DFT results

Q: What does DFT-r2SCAN give for the (101) surface of Mn2GeSe4 (I-42m) (10.1 Å film) (remark: not the ground state)?
A: The total magnetic moment per atom is 1.43 μ_B/atom.

Task: estimate the DFT-PBEsol result for BaCuSO (Pmmm).
Answer: mean density of states in a window of roughly ±0.4 eV centred on E_F 0.425 states/eV per atom, formation energy referenced to the P4/mmm phases of BaCuO2 and BaCuS2 209.2 meV per atom, G_H 24.60 GPa, Hill Young's modulus E_H 66.35 GPa, VRH Poisson's ratio 0.348 and polycrystalline P-wave velocity 4.494 km/s